Simulation summary

underdense amorphous InGaZnO4 of density 5.53 g/cm³, O atom (neighbours Ga at 1.84 Å (which has 3 O), Zn at 1.94 Å (4 O), Zn at 1.95 Å (4 O), Zn at 2.36 Å (5 O); 3.33 Å from the defect) at an O vacancy (charge 0; the missing O was bonded to 2 Ga and 3 Zn; nearest metals Zn at 1.7 Å, Ga at 1.7 Å, Ga at 2.3 Å, Zn at 2.4 Å and Zn at 2.5 Å), broadening width 1 eV, energies corrected to reproduce the experimental peak in ZnO | r²SCAN with a full core hole (remark: such values missed their lab check; a learned potential made the glass) | O K-edge absorption threshold (taken at a cross-section of 0.25 Mb): 531.89 eV | center of mass of the O K-edge XAS spectrum between 528 and 548 eV: 538.89 eV | oxygen K-edge absorption peak energy (1st of 2 peaks): 535.2 eV | position of the 2nd of 2 oxygen K-edge absorption peaks: 538.8 eV